Calculated properties

Q: What does r2SCAN+rVV10 give for Si2Cl6 on GaN(0001), top Ga atoms three-quarters OH-terminated and one-quarter H2O-terminated (molecular adsorbate, areal density 0.95 nm⁻²) (remark: partly dissociated, with a bond stretched by over 18%; the slab has an unscreened polarization field; the surface is metastable, as it has a lower form; at best metastable, as a reacted form is lower in r2SCAN+rVV10; a bond of the surface opens)?
A: The minimum Si-O distance between adsorbate Si and surface O is 1.60 Å, the shortest hydrogen bond donated by surface O-H groups, H···Cl distance is 1.97 Å, the largest-magnitude change in Si-Cl bond length on adsorption (signed) is 0.377 Å and the largest adsorption-induced change in Si-Si bond length is 0.046 Å.